Computed values

Within PBE+D3(BJ), an atomically thin sheet of monoclinic ZrSnS<sub>2</sub>Se<sub>2</sub> (#8) (1L) is found to have an E<sub>form</sub> of -0.83 eV atom⁻¹.